First-principles data

O3 Os1 Pb1 in I4$_{1}$/amd, No. 141, neutral Pb vacancy defect (Vac$_{\mathrm{Pb}}$), 40 atoms/cell; r2SCAN meta-GGA; density of states within about 0.4 eV of the Fermi energy 0.551 states/eV per atom
Mo3 Zn1 in Pm-3n, No. 223, neutral H interstitial (H$_{\mathrm{i}}$), 32 atoms/cell; vdW-DF2; density of states within about 0.4 eV of the Fermi energy 0.679 states/eV per atom
Ba4Rh2Ag in I-42d; r2SCAN meta-GGA; density of states within about 0.4 eV of the Fermi energy 0.485 states/eV per atom
Au1 Rh4 Ti3 in R-3m, No. 166; HSE12s; density of states within about 0.4 eV of the Fermi energy 0.510 states/eV per atom
Ge2 Pd3 Pt3 Si1 in P-6, No. 174, Si-site Ga (Ga$_{\mathrm{Si}}$), with 25% gallium; MVS; density of states within about 0.4 eV of the Fermi energy 0.241 states/eV per atom
Ga3 Pt3 Y1 in R-3, No. 148, Y-site Gd (Gd$_{\mathrm{Y}}$), 1 of 4 replaced; DFT (PBEsol); density of states within about 0.4 eV of the Fermi energy 0.264 states/eV per atom; spin polarization around the Fermi energy -0.92 %; total spin magnetic moment of the cell 7.046 Bohr magnetons; maximum atom-resolved spin moment 6.963 Bohr magnetons
ZrNiBi in Pmma; vdW-DF2; density of states within about 0.4 eV of the Fermi energy 0.705 states/eV per atom
Nb2 Pd9 Sb1 in P4/mmm, No. 123, neutral C interstitial (C$_{\mathrm{i}}$), 24 atoms/cell; HSE06 hybrid DFT; density of states within about 0.4 eV of the Fermi energy 0.425 states/eV per atom
MoPt3 in I4/mmm, neutral Pt vacancy (site 2 of 2), 36-atom cell; rMS-RPBEl; density of states within about 0.4 eV of the Fermi energy 0.775 states/eV per atom
Cu1 Ge4 Ni3 Y2 in P-4m2, No. 115, neutral Ge vacancy defect (Vac$_{\mathrm{Ge}}$) (site 1 of 3), 30 atoms/cell; HSE06 hybrid DFT; density of states within about 0.4 eV of the Fermi energy 0.371 states/eV per atom
Pt3Cu in Cmmm, neutral Cu vacancy, 32-atom cell; DFT (PBEsol); density of states within about 0.4 eV of the Fermi energy 0.995 states/eV per atom
Co1 Ni2 Si3 V3 in P3m1, No. 156; HSE06 hybrid DFT; density of states within about 0.4 eV of the Fermi energy 0.451 states/eV per atom